DFT results

The point defect Ir_Cr (q = 0) in CrIr3 [P6_3/mmc] (periodic cell with 24 atoms) was studied in r²SCAN-L, where its density of states within about 0.4 eV of the Fermi energy equals 0.888 states/eV per atom, its DOS spin polarization near EF equals 28.95 %, its total spin moment per cell equals 5.175 μ_B and its highest spin moment of any atom equals 1.747 μ_B. The point defect Pb_Ga in CaYRhGa [Amm2] (14.3% Pb substitution) was studied in GGA-PBEsol, where its density of states within about 0.4 eV of the Fermi energy equals 0.681 states/eV per atom. Within GGA-PBEsol, Y2MnNi3Ga4 [P-4m2] is found to have a density of states within about 0.4 eV of the Fermi energy of 0.683 states/eV per atom, a DOS spin polarization near EF of -10.54 % and a highest spin moment of any atom of 2.738 μ_B. The point defect Si_Al in V3W2Al [P4/mmm] (sublattice concentration 1/4) was studied in GGA-PBEsol (remark: doubtful: the average over energy may be far from the value at the Fermi level itself, and can even change the other way), where its density of states within about 0.4 eV of the Fermi energy equals 0.829 states/eV per atom.